Simulation summary

Formula	System	Functional	Remark	Result
gallium zinc oxide (amorphous, 2 Ga per 1 Zn)	Ga atom (bonded to 4 O at 1.80 to 1.91 Å), quenched, defect-free, sample ID 4	r2SCAN with semicore states	such values missed their lab check; a learned potential made the glass	quadrupole coupling C_Q of ⁷¹Ga 18.6 MHz
Co(0001) (clean surface)	Al atom (in CH3Al; bonded to C, and to 3 Co of the surface) of reacted AlMeCl2 (split into CH3Al (on Co) and 2 × Cl (on Co)), coverage 1.19 × 10¹⁴ cm⁻²	RPBE ΔSCF on r2SCAN+rVV10 geometries	its lab check passed, but had no case like this; its calibration, in a metal, may not carry over; other products may be lower	core-level Al 2p3/2 binding energy (from the Fermi level, calibrated to one measured line) 72.50 eV
the transition state of the gas-phase ligand exchange WH(O)2Cl + AlH3 → WH2(O)2 + AlH2Cl	singlet path, step 1 of 2	ωB97X-D3(BJ)	-	magnitude of the imaginary frequency 481 cm-1; W-Al distance (additional bond between the two reactants) 2.84 Å; W-Al Mayer bond order (additional bond between the two reactants) 0.16; O-Al distance (additional bond between the two reactants) 1.82 Å; O-Al Mayer bond order (additional bond between the two reactants) 0.79; total Hirshfeld charge on the first reactant's atoms -0.16 e
indium zinc oxide (amorphous, 1 In per 3 Zn)	Zn atom (bonded to 4 O; 3.38 Å from the defect) (the lower in coupling of 2 such) at interstitial H (charge -1; as H on metal; nearest metals Zn at 1.7 Å, Zn at 1.8 Å, Zn at 2.4 Å, Zn at 3.0 Å and Zn at 3.3 Å)	LAK on r2SCAN geometries	such values missed their lab check; a learned potential made the glass; it may ionize in a larger cell; usually not the lowest form at this charge	quadrupole coupling C_Q of ⁶⁷Zn 28.8 MHz